Crystal, Symmetry, System, Functional, Strain normal to the (0001) plane [%]
FeNbS4, P-6m2, +3% (0001) biaxial strain, rev-vdW-DF2, -1.428
Ge2SbAuTe5, P3m1, +1% (0001) biaxial strain, PBE, -1.551
TaCu, R-3m, +0.75% (0001) biaxial strain, PBEsol, -0.475
WMoSe4, P-6m2, +2.4% (0001) biaxial strain, PBE+D3(BJ), -0.915